Within r2SCAN, SrCa6Zn2 (space group C2/m) (remark: metallic, and in good metals electrons carry most of the heat) is found to have a B/G of 1.63, a longitudinal sound velocity of 4.00 km/s, a shear-wave speed cs of 2.33 km/s, an average sound velocity of 2.58 km/s, a Debye temperature of 233 K and a lower limit of lattice thermal conductivity of 0.44 W/mK.
C₇H₃AgN₂O₆ (space group P2₁/c) was studied in r²SCAN+rVV10, where its average net Bader charge per Ag atom equals 0.73 e, its average net Bader charge per C atom equals 0.34 e, its average net Bader charge per O atom equals -0.73 e, its average net Bader charge per N atom equals 0.38 e and its average net Bader charge per H atom equals 0.17 e.
Nb₄SnC₂S (space group P6̄m2) was studied in r2SCAN, where its V/N equals 14.9 Å^3/atom.
CaAg4Al2 (space group I4/mmm) was studied in r2SCAN, where its unscreened Drude plasma frequency ħω_p equals 5.68 eV, its smallest principal value of unscreened ħω_p equals 5.04 eV, its lowest-energy plasmon equals 10.65 eV, its plasmonic quality factor −ε1/ε2 at 633 nm equals 0.57, its solar absorptance of an opaque sample equals 31 % and its visible light transmittance of a 10 nm film equals 26 %.
C14H16N2O8Zn (space group P-1) was studied in r²SCAN+rVV10, where its mean atoms-in-molecules (AIM) basin volume for N equals 9.7 Å³, its mean atoms-in-molecules (AIM) basin volume for H equals 4.3 Å³, its mean atoms-in-molecules (AIM) basin volume for Zn equals 8.8 Å³, its mean atoms-in-molecules (AIM) basin volume for C equals 8.9 Å³ and its mean atoms-in-molecules (AIM) basin volume for O equals 16.0 Å³.
Within r2SCAN, CaMg₄Sn₅ (space group P4/mmm) is found to have a ΔHf of -0.17 eV/atom.
Within r2SCAN, NaCrSeS (space group R3m) is found to have an in-plane (ab) hole effective mass of 2.6 m0 and an effective mass of holes in the c direction of 8.7 m0.
Y₂Au₂Sn (space group P4₂/mnm) was studied in r2SCAN, where its mean atoms-in-molecules (AIM) basin volume for Y equals 15.5 Å³, its mean atoms-in-molecules (AIM) basin volume for Au equals 27.8 Å³ and its mean atoms-in-molecules (AIM) basin volume for Sn equals 30.2 Å³.
Within r2SCAN, CsLiRe₂O₈ (space group P3̄m1) is found to have a computed lowest direct bandgap of 4.73 eV and a computed Eg (with SOC) of 4.69 eV.
Within r2SCAN, LaY₂C₆ (space group C2/m) is found to have a L* of 91, a CIELAB a* of -5, a CIE b* of 36 and a C* (CIELAB color) of 36.
Rh₃Sn₇ (space group Im3̄m) was studied in r2SCAN, where its first-neighbor distance r(Rh–Sn) equals 2.76 Å.
Within r2SCAN, SrAlB₃O₆F₂ (space group P2₁/c) is found to have an average net Bader charge per Sr atom of 1.74 e, an average net Bader charge per Al atom of 2.62 e, an average net Bader charge per B atom of 2.43 e, an average net Bader charge per O atom of -1.65 e and an average net Bader charge per F atom of -0.89 e.
Within r2SCAN, Ta₄ZnSi (space group P4/mcc) is found to have a ρλ figure of merit along the worst transport axis of 19.6 ×10⁻¹⁶ Ω m².
Within r2SCAN, CuScTiS₄ (space group Imma) is found to have a zz component of the Cu electric-field-gradient tensor in its principal axis system of 0.17 ×10²¹ V/m², a quadrupole asymmetry parameter for copper of 0.08, a Cu quadrupolar coupling constant CQ (absolute value) of 0.915 MHz, a highest pure quadrupole resonance frequency of copper of 0.458 MHz, a zz component of the Sc electric-field-gradient tensor in its principal axis system of 0.95 ×10²¹ V/m² and a quadrupole asymmetry parameter for scandium of 0.33.
Within r2SCAN, ThTeO₅ (space group C2/c) is found to have an effective mass of electrons normal to the (100) plane of 0.40 m0, a b-axis electron effective mass of 0.51 m0 and an effective electron mass in the c direction of 0.76 m0.
Within r²SCAN+SOC, rubidium hexafluorobismuthate (space group R3̄) is found to have a r2SCAN Eg w/ SOC of 3.91 eV.